Crystal	Symmetry	System	Functional	Remark	Volume [Å³/atom]
CsRb3Se6	Cm	-1.5% equibiaxial strain in (001)	MACE-MPA-0 (machine-learned potential)	doubtful: it relaxed to a cell whose proportions differ from the given one's by over 8%	37.0
Ga3AlSb4	R3m	-	DFT (PBEsol)	-	28.8